Computed values

r2SCAN (VASP) predicts that B on Ge's site at the coherent twin boundary on (111) in Ge (germanium) (space group Fd-3m, #227) (defect charge of -1) (remark: not checked against measurements) has an E$_{seg}$ at the site nearest the fault plane, negative for binding of 0.072 eV and a segregation energy at the lowest-energy site near the fault (negative = bound) of 0.004 eV.
HSE predicts that Ta3Al2C (space group P4132) (r2SCAN structure) has a ρ₀λ product (constant mean free path approximation) of 35.3 ×10⁻¹⁶ Ω m².
optB88-vdW on rev-vdW-DF2 geometries gives an ordered monolayer of the aminosilane C14H16F17NSi (O-H* + R-SiMe2(NMe2) → O-SiMe2R* + HNMe2, R = 1H,1H,2H,2H-perfluorodecyl) on α-Al$_2$O$_3$(0001) hydroxylated to 15.3 bridge-bonded OH per nm² (molecular coverage 2.56 nm⁻², 2 per periodic cell) (remark: this kind of calculation missed its lab check; such changes were mostly too negative) a ΔWF upon coating (vacuum-level offset, band bending not included) of 1.19 eV.
r2SCAN+rVV10//rev-vdW-DF2 gives the AlHBr adsorbate on W(110) (remark: the same calculation in rev-vdW-DF2 missed its lab check; some starts fell apart, so it may be short-lived) an energy of formation from Al(s) and HBr(g) of -3.34 eV.
r2SCAN+rVV10 predicts that the band of the antisymmetric deformation of CH3 bonded to N (8 modes per cell) at the reacting site before the step O-Hf(C5H5)(NMe2)2* → O-HfH(C5H5)(NMe2)* + MeN=CH2 (earlier: HfCp(NMe2)3 binds at O-H and loses NMe2 as HNMe2) on α-cristobalite SiO$_2$(101) surface with 4.9 single silanol groups per nm² (lateral cell size 1.6 nm²) (remark: not checked against measurements) has an IR intensity per cell with the field normal to the surface of 18 km/mol.
HSE06 ΔSCF on r2SCAN+rVV10 geometries predicts that a surface Al atom (bonded to 3 N, and to O of the adsorbate; level with the adsorbate-free surface's top heavy atom) beside intact adsorbed CO2 on bare AlN(10-10) (coverage 1.08 per nm²) (remark: its lab check passed, but had no case like this) has a ΔE$_B$(Al 2p3/2) relative to the substrate line of 1.68 eV.
ωB97M-V/SMD//B3LYP-D4 gives the aqueous cleavage of the Si-O bond of Si(OSiH3)2Cl-OSiH3 (a cluster model of SiO2) by acid hydrolysis with H3O⁺ (3 further explicit waters, etchant at 1 mol/L, associative path) (remark: this method missed its lab check; a lower path may exist; probably too high, as the hydronium must stay beside the bond) a gas-phase electronic energy term in the Gibbs free energy barrier ΔG‡ at 25 °C of 25.3 kJ mol⁻¹, a continuum solvation component of the Gibbs free energy barrier at 25 °C of 22.9 kJ mol⁻¹, a vibrational zero-point term in the activation Gibbs energy at T = 25 °C of 4.9 kJ mol⁻¹, a ΔH$_{therm}$ contribution to ΔG‡(25 °C) of -3.0 kJ mol⁻¹ and an activation entropy term −TΔS‡ at 25 °C of 65.9 kJ mol⁻¹.
LDA gives wurtzite-type Al$_{0.83}$Sc$_{0.17}$N containing O at 12.5% of anion sites and charge-balancing cation vacancies at 4.17% of cation sites (zero pressure, one Al$_{38}$Sc$_8$N$_{42}$O$_6$ SQS) an open-circuit longitudinal sound velocity along the c axis of 9.20 km s⁻¹.
rev-vdW-DF2//r2SCAN+rVV10 predicts that the reaction [C5H7O2]* + Ru(C6H6)(chd) → [C5H7O2]Ru(C6H6)* + chd (Ru(C6H6)(chd) = (benzene)(1,3-cyclohexadiene)ruthenium) at a full inhibitor layer of acetylacetone (enol) (bound by Hacac → C5H7O2* + ½ H2; 2.5 per nm²) on bare Ru(0001) (1.57 nm² cell) (remark: not checked against measurements; from a constrained structure, not a true saddle) has an energy of the transition state with respect to the separated reactants of 2.40 eV and an activation barrier relative to the adsorbed state of 3.16 eV.
r2SCAN+rVV10//rev-vdW-DF2 predicts that the dissociation of adsorbed CH$_3$CCH into adsorbed CH$_3$C and CH on the Al-terminated Al$_3$Ti(110) surface (remark: the same calculation in rev-vdW-DF2 missed its lab check) has an activation barrier relative to the adsorbed reactant of 1.02 eV and an energy of the activated complex relative to the reactant in the gas phase of -1.15 eV.
HSE06 ΔSCF on r2SCAN+rVV10 geometries predicts that an O atom (in C5H7O2; bonded to C, and to Hf of the surface) of reacted acetylacetone (enol) (split into C5H7O2 (on Hf) and H (on N)) on amine-functionalized monoclinic HfO$_2$(001) bearing 3.8 bridging NH$_2$ and 3.8 bridging OH groups per square nanometer (surface coverage 0.95 nm⁻²) (remark: not checked against measurements; the surface is metastable, as it has a lower form; other products may be lower) has an O 1s XPS chemical shift from O bound to C in gas-phase acetylacetone (Hacac) of -0.67 eV.
r2SCAN+rVV10//rev-vdW-DF2 predicts that the COH adsorbate on Co(0001) (remark: the same calculation in rev-vdW-DF2 missed its lab check) has a formation energy relative to CH$_4$(g), H$_2$O(g) and H$_2$(g) of 1.80 eV.
LAK on r2SCAN geometries gives a Ga atom (bonded to 4 O; 3.85 Å from the defect) at an O vacancy (charge +2; the missing O was bonded to 2 In and 2 Zn; nearest metals Zn at 2.5 Å, Zn at 2.5 Å, In at 2.5 Å, In at 3.0 Å and Zn at 3.1 Å) in amorphous InGaZnO_x (In/Ga/Zn molar ratio 2/1/3) (remark: such values missed their lab check; a learned potential made the glass) a ⁷¹Ga quadrupole coupling C_Q (eQV_zz/h) of -9.1 MHz.
transition-state theory on HSE06-D3(BJ)//r2SCAN+rVV10 predicts that the reaction Ge (adatom) + Si (top layer) → Ge (top layer) + Si (adatom) (an adatom's exchange into the top layer) on bare silicon (001) wafer surface, 2×1 reconstructed (2.36 nm² slab cell) (remark: not checked against measurements; a bare dimer is flat rather than buckled in some state; a structure isn't fully relaxed; its electronic state is in doubt; the path was followed in a higher electronic state) has a log10 of the rate constant in s⁻¹ at 400 °C of 6.6, a log10 of the rate constant in s⁻¹ at 600 °C of 8.0, a log10 of the rate constant in s⁻¹ at 800 °C of 8.9 and a log10 of the rate constant in s⁻¹ at 1000 °C of 9.5.
r2SCAN+rVV10 predicts that wurtzite GaN with Y on 33.3% of the cation sites ((0001) film at 0% biaxial strain, one quasi-random Ga32Y16N48 cell, single domain) has a piezoelectric tensor component e33 at fixed internal coordinates of -0.80 C/m2, an internal-strain contribution to the piezoelectric constant e33 of 2.68 C/m2 and a clamped-ion elastic stiffness constant c33 of 335 GPa.
transition-state theory on optB88-vdW//r2SCAN+rVV10 predicts that the reaction Mo(CO)6 → MoC6O6(NH2)* (in which the surface's Si-N bond parts, with what it took from the surface in brackets) at a full inhibitor layer of 1,2,4-triazole (bound by triazole + NH2* → C2H2N3* + NH3; 3.4 per nm²), less one molecule per cell, on NH$_2$/NH-terminated amorphous Si$_3$N$_4$ (4.3 NH$_2$/nm², 4.3 NH/nm²) (surface cell area 1.16 nm², p = 10 Pa) (remark: not checked against measurements; its edge-sharing tetrahedra may be unusually reactive; one patch of a glass that a learned potential made; the slab has a lower form; with estimated vibrations) has a lg(k/s⁻¹) for the reaction starting from the adsorbed state, 250 °C of -8.1.
scalar-relativistic MP2 predicts that the selenium–tantalum neutral-atom pair in isolation (most stable electronic state found, E = 0 for the dissociated atoms) (remark: not checked against measurements; lacks spin-orbit coupling, which matters here) has a two-body interaction energy at 1 Å separation of 190.3 eV, a two-body interaction energy at 1.1 Å separation of 120.8 eV, a two-body interaction energy at 1.2 Å separation of 77.44 eV, a two-body interaction energy at 1.3 Å separation of 48.97 eV, a two-body interaction energy at 1.4 Å separation of 30.20 eV and a two-body interaction energy at 1.5 Å separation of 17.18 eV.
RPBE on rescaled r2SCAN geometries gives N trapped at a vacancy of Ti in TiSi (titanium monosilicide) (space group Pnma, #62) (N with 2 Si and 3 Ti neighbors) (remark: not checked against measurements) a binding energy of interstitial nitrogen to the vacancy excluding ZPE (positive for attraction) of 0.58 eV and a zero-point-corrected vacancy binding energy E$_{bind}$ of interstitial N (ZPE from r2SCAN, positive when binding is favorable) of 0.58 eV.
HISS gives Ag at an interstitial site in 4H-silicon carbide (total magnetic moment 1 μB for q = +2 and 0 μB for q = +1, metastable configuration at q = +1) (remark: such values missed their lab check) a spectral width of the emission at T = 0 K (e⁻ capture, initial q = +2) of 0.40 eV and an emission FWHM at 0 K for hole capture in charge state +1 of 0.38 eV.
rev-vdW-DF2//r2SCAN+rVV10 gives an inhibitor layer of N,N-dimethylaniline (bound by PhNMe2 → C8H10N* + ½ H2) on clean TiN(100) (lateral cell area: 1.78 nm²) (remark: r2SCAN+rVV10 missed its lab check on layers' densities and losses; its electronic state is in doubt) a maximum coverage before sites run out or added molecules gain over 0.5 eV less than the first of 2.2 molecules per nm².
r2SCAN+rVV10//rev-vdW-DF2 gives the reaction Ta((CH3)3CN)(N(CH3)2)3(g) + 2 SiH2I2(g) → TaSi2(s) + CH3C(CH2)CH3(g) + 2 CH3NCH2(g) + 2 HCN(g) + 7/2 H2(g) + 4 HI(g) (remark: this method missed its lab check, putting depositions too far uphill) an electronic contribution to the reaction energy of 9.98 eV, a Gibbs reaction energy at 200 °C, all gases at 1 bar each of 2.48 eV, a Gibbs reaction energy at 300 °C, all gases at 1 bar each of 1.18 eV and a Gibbs reaction energy at 400 °C, all gases at 1 bar each of -0.13 eV.
r2SCAN+rVV10 with PBEsol's Born charges and ε∞ gives LaAlO$_3$ in its perovskite form ((001) film at +1% biaxial strain, space group Imma, pseudocubic axes a ≤ b, single domain at 0 K and fixed strain) (remark: not checked against measurements) a lowest principal static dielectric constant of 24.9, an intermediate principal value of the static permittivity tensor of 26.7 and a highest principal value of the static permittivity tensor of 30.6.
r2SCAN+rVV10//rev-vdW-DF2 gives an adlayer of atomic C on Ir(211) (1.09 nm² cell) (remark: lies above a mixture of thinner and denser layers in rev-vdW-DF2) a ΔE$_f$ per adsorbate at 6.4 nm^-2 vs. CH$_4$(g) and H$_2$(g), mean of 1.77 eV.
a collision-limit estimate on PBE0-D3(BJ) predicts that the gas-phase reaction Sr(dmap)2 → Sr(dmap) + dmap (dmap: 1-dimethylamino-2-propoxo) (remark: not checked against measurements) has a log10 of an upper bound on the high-pressure rate constant in s⁻¹ at 200 °C of -23.4, a log10 of an upper bound on the high-pressure rate constant in s⁻¹ at 300 °C of -15.5 and a log10 of an upper bound on the high-pressure rate constant in s⁻¹ at 400 °C of -10.0.